First-principles data

[PBEsol on HSE06 geometries] 4H-silicon carbide [P6_3mc], vacancy–phosphorus defect pair (V_C–P_Si), 4H polytype, charge 0, spin 1/2, on the quasi-cubic site of C and the quasi-cubic site of Si, about Cs symmetry, nucleus: C with 1 P at 1.86 Å and 3 Si at 1.89 to 1.91 Å, 4.78 Å from the atom with the most spin: isotropic ¹³C hyperfine coupling constant = 7.73 MHz, dipolar ¹³C hyperfine coupling constant T (A∥ = a_iso + 2T) = 1.87 MHz, Voronoi atomic spin population ρ = 0.019 electrons